{"formula": "α-cristobalite SiO2(101) with a single-silanol surface concentration of 4.9 × 10¹⁴ cm⁻²", "case": "reaction Ta-O-H* + LaCp3 → Ta-O-La(C5H5)2* + CpH (next cycle's ligand exchange; following O-H* + TaCl5 → O-TaCl4* + HCl and then O-TaCl4* + H2O → O-TaCl3(OH)* + HCl and then O-TaCl3(OH)* + H2O → O-TaCl2(OH)2* + HCl and then O-TaCl2(OH)2* + H2O → O-TaCl(OH)3* + HCl and then O-TaCl(OH)3* + H2O → O-Ta(OH)4* + HCl; the grafted Ta is bonded to one O and one OH of the surface), simulation cell of area 1.63 nm²", "xc": "HSE06-D3(BJ)//r2SCAN+rVV10", "remark": "not checked against measurements", "adsorption energy prior to reaction (negative values indicate binding) [eV]": -1.62, "net energy change from isolated reactants to isolated products [eV]": -0.93, "reaction energy from separated reactants to separated products at the most favorable site found [eV]": -1.37, "E(adsorbed products before desorption) − E(separated reactants) [eV]": -1.70, "volatile by-product desorption energy [eV]": 0.76}